Formula  Functional  Ag height above the topmost atoms of the clean surface [Å]  Ag offset from the lattice site [Å]  r(Ag–nearest Ni) [Å]  Bader charge on Ag [e]  Change in slab magnetic moment Δμ [Bohr magnetons]  Greatest distance moved by a host atom [Å]
isolated Ag impurity on an outermost-layer site of the (111) surface of ferromagnetic Ni  rev-vdW-DF2  0.52  0.52  2.57  -0.11  -1.0  0.05